Q: What does r2SCAN meta-GGA give for an O atom (bonded to 1 In, 1 Ga and 1 Zn; 3.19 Å from the defect) at interstitial H (charge -1; as H on metal; nearest metals In at 1.8 Å, In at 2.0 Å, Ga at 3.0 Å, Ga at 3.0 Å and In at 3.1 Å) in amorphous InGaZnO4 (remark: not checked against measurements; a learned potential made the glass; usually not the lowest form at this charge; includes a lasting rearrangement of the glass; without the cell's charged background, about 0.2 eV higher per unit of positive charge; with the core hole its sign may differ)?
A: The initial-state O 1s core-level binding energy shift relative to the O average in the defect-free film is -0.11 eV and the initial-state chemical shift of the O 1s XPS binding energy from the same atom's defect-free value is -0.07 eV.